DD-PBE0 on HSE06 geometries run on monoclinic HfO2 (space group P21/c), Os on Hf's site, charge +2, spin 1, about C1 symmetry, nucleus: O with 1 Os at 1.97 Å and 2 Hf at 2.12 Å, 1.97 Å from the atom with the most spin finished: isotropic part of the ¹⁷O hyperfine tensor = -4.37 MHz, ¹⁷O dipolar hyperfine coupling T (A∥ = a_iso + 2T) = -4.10 MHz, ¹⁷O CQ = -5.75 MHz, ∫(ρ↑ − ρ↓) dV over the atom's Voronoi cell = 0.055 electrons
r2SCAN run on amorphous Ga-Zn oxide (Ga:Zn = 1:2), Zn atom (with a share of the trapped electrons; neighbours O at 1.93, 1.98 and 1.99 Å; nearest metal Ga at 2.47 Å; 1.51 Å from the defect) at an O vacancy (charge 0; the missing O was bonded to 1 Ga and 2 Zn; nearest metals Ga at 1.5 Å, Zn at 1.5 Å, Zn at 2.1 Å, Ga at 3.2 Å and Zn at 3.4 Å) (remark: not checked against measurements; a learned potential made the glass; with the core hole its sign may differ) finished: Zn 1s XPS binding energy shift (initial-state approximation) referenced to the mean of all Zn sites in the defect-free film = 0.81 eV, initial-state Zn 1s core-level binding energy shift relative to the same atom in the defect-free structure = 1.10 eV
PBEsol run on hydroxylated α-Al2O3(0001), with 15.3 bridging OH per nm², band of the bend of OH bonded to two Al (mixed with the symmetric N-C stretch of CH3 bonded to N; rock of CH3 bonded to N; the higher in wavenumber of 2 such; one mode per cell) at the reacting site after the step O-H* + SiMe2(NMe2)2 → O-SiMe2(NMe2)* + HNMe2, 1.4 nm² cell (remark: such values missed their lab check in r2SCAN+rVV10; the product may have lower forms) finished: harmonic frequency = 1024 cm⁻¹
ωB97X-D3(BJ) run on the product complex of the gas-phase protolysis Sn(N(CH3)2)4 + HCOOH → Sn(N(CH3)2)3(HCOO) + HN(CH3)2, singlet finished: relative entropy at 298 K and 1 bar (vs. separated reactants) = -181.7 J/(mol K), Hirshfeld fragment charge (first reactant) = 0.13 e
HSE06 on r²SCAN geometries run on amorphous In-Ga-Zn oxide (In:Ga:Zn = 2:3:1), In atom (with a share of the trapped electrons; neighbours O at 2.09, 2.13, 2.15 and 2.62 Å; nearest metal In at 2.88 Å; 3.48 Å from the defect) at interstitial H (charge -1; as a hydroxyl; nearest metals Ga at 2.5 Å, In at 2.6 Å, In at 2.7 Å, In at 3.0 Å and In at 3.2 Å) (remark: such values missed their lab check, which had only other elements; a learned potential made the glass; it may ionize in a larger cell; metals trap two of the electrons, and in HSE06 such forms are almost never as stable as charge +1; the sign means little, as η is near 1) finished: ¹¹⁵In quadrupole coupling C_Q (eQV_zz/h) = -299 MHz, asymmetry parameter η of the electric field gradient tensor = 0.95
rev-vdW-DF2 run on Q³ α-cristobalite SiO2(101) surface (4.9 SiOH nm⁻²), band of the O-C stretch of CH bonded to two C and O (mixed with the rock of CH3 bonded to C; the higher in wavenumber of 2 such; one mode per cell) at the reacting site after the step O-SiMe3* + [AlMe2(OiPr)]2 → O-Al2Me3(OiPr)2* + SiMe4 (earlier: SiMe3(NMe2) binds at O-H and loses NMe2 as HNMe2), cell covering 1.6 square nanometres (remark: the product may have lower forms) finished: average length of the stretching bonds = 1.457 Å
r2SCAN run on amorphous multicomponent oxide with In, Ga and Zn cations in a mole ratio of 2:1:3, O atom (bonded to 2 In and 1 Ga; 2.96 Å from the defect) at an O vacancy (charge 0; the missing O was bonded to 2 In and 1 Zn; nearest metals In at 2.0 Å, Zn at 2.3 Å, In at 2.6 Å, Zn at 2.6 Å and In at 3.0 Å) (remark: not checked against measurements; a learned potential made the glass; it may ionize in a larger cell; with the core hole its sign may differ) finished: O 1s XPS binding energy shift (initial-state approximation) referenced to the mean of all O sites in the defect-free film = -0.26 eV, initial-state O 1s core-level binding energy shift relative to the same atom in the defect-free structure = 0.12 eV
r²SCAN+rVV10 on rescaled rev-vdW-DF2 geometries run on N diffusion into the Si-terminated C49-TiSi2(021) surface, axes a < c < b, 1.2 N atoms/nm², from its most stable site up to 2.37 Å deep to that 2.37 to 4.73 Å deep (remark: not checked against measurements; the real surface would probably be partly covered by its own adatoms) finished: overall classical barrier height (ZPE excluded) = 1.68 eV
PW6B95-D3(BJ)//ωB97X-D3(BJ) run on the gas-phase abstraction Ti(N(CH3)2)2Cl2 + H → Ti(N(CH3)2)2Cl + HCl (remark: the same calculation in ωB97M-V missed its lab check on transition metals' reaction enthalpies) finished: reaction enthalpy ΔHr (298 K) = 1.5 kJ/mol
PBEsol run on Mn3 supported on 4H-SiC(0001) with one H bonded to every surface Si atom, most stable isomer identified, with any surface reaction (remark: the same calculation in r2SCAN+rVV10 missed its lab check; it reacts with the surface, and a lower structure may well be missing) finished: cluster binding energy per atom vs. separated adatoms on the surface (positive = bound) = 0.95 eV, average energy per atom needed to remove all atoms of the cluster from the surface to vacuum as free atoms = 2.52 eV
HISS run on interstitial O at the interfaces of SiO2 with both polar surfaces of 4H-SiC, 2.2 Å into the 4H-SiC from interface 2, the C face, (000-1), of 4H-SiC against SiO2, bonded to 3 Si at charge +2, bonded to 1 C + 2 Si at charge -2, Fermi level at the VBM of 4H-SiC, against O2 molecules (remark: one site in one model; includes a wider rearrangement of the stack; involves a charge that breaks a bond of the interface's own; the defect moves or rebonds away from this site; its depth differs with its charge; not checked against measurements) finished: defect formation energy in charge state +1 = -2.43 eV
rev-vdW-DF2 run on HI on Ir(111) in the presence of preadsorbed EtCp (1.9 ligands/nm²), 1.61 nm² of surface per periodic cell (remark: this method missed its lab check on clean surfaces) finished: Ead (negative = bound) = -0.47 eV
r²SCAN on HSE06 geometries run on diamond cubic silicon, substitutional gold complexed with an interstitial chromium atom, charge 0, spin 3/2, about C3v symmetry, nucleus: Si with 4 Si at 2.36 Å, 6.07 Å from the atom with the most spin, mean of 6 alike (remark: may be spin-contaminated; sensitive to the k-mesh) finished: ∫(ρ↑ − ρ↓) dV over the atom's Voronoi cell = -0.022 electrons
r²SCAN+rVV10 on rev-vdW-DF2 geometries run on bare Ni(111) surface, ordered monolayer of the alkyne C12H5F17 (R-C≡CH → RCC* + ½ H2, R = 1H,1H,2H,2H-perfluorodecyl), 2.4 molecules/nm², 1 per cell (remark: not checked against measurements; uncertain by about 0.2 μB) finished: spin moment of the ferromagnetic slab after coating minus that before = -1.2 μB per molecule
r²SCAN+rVV10 run on dimerized 2×1 (100) surface of Si0.5Ge0.5 with one hydrogen atom chemisorbed on each dimer atom, band of the scissor of CH2 bonded to C and N (mixed with the antisymmetric deformation of CH3 bonded to C; 2 modes per cell) at the reacting site after the step Si-H* + Hf(NEtMe)4 → Si-Hf(NEtMe)3* + HNEtMe, cell covering 1.2 square nanometres (remark: one random arrangement of the alloy; the product may have lower forms) finished: intensity-weighted centroid of the harmonic frequencies = 1457 cm⁻¹, vibrational wavenumber in the harmonic approximation with hydrogen exchanged for deuterium = 1054 cm⁻¹
HSE06 on r²SCAN geometries run on MgZnO2, Pmc2₁ phase, with 6.25% of Zn replaced by W (1.3 × 10^21 cm^-3), ordered alloy, periodic array of neutral dopants, at the undoped r2SCAN lattice, site symmetry 1, no spin-orbit coupling (remark: not checked against measurements; another form is close in energy, and other methods may prefer it) finished: band center of the lowest minority-spin W d-derived CB state above the valence-band maximum = 5.52 eV, lowest minority-spin conduction-band W d level, bottom relative to E_VBM = 5.21 eV, top of the lowest W d level in the minority-spin channel of the conduction band above the valence band maximum = 5.75 eV, filling of the lowest minority-spin tungsten d level in the conduction band = 0.0 %, percentage of the lowest minority-spin W d level in the conduction band residing on W = 69 %